Calculated properties

hybrid DFT (HSE06) predicts that O vacancy with 2 added F atoms near the amorphous Al2O3/amorphous InGaZnO4 interface (within non-crystalline Al2O3, 1.4 Å from interface no. 2) (remark: one site in one model; a nearby site is lower; a lower state of another sort isn't counted; a lower structure may be missing; not checked against measurements) has a binding energy of 2 F atoms relative to separate interstitials 4.2 Å into amorphous Al2O3 (positive if bound), Fermi level at the amorphous InGaZnO4 valence-band edge of 2.21 eV, an E_B (bound if positive) relative to 2 separate interstitial F atoms at 4.2 Å in a-Al2O3, for E_F = E_midgap(a-InGaZnO4) of 2.21 eV and a BE (positive if bound) vs. 2 separate interstitial F 4.2 Å into a-Al2O3, E_F set at the a-InGaZnO4 CBM of 2.21 eV.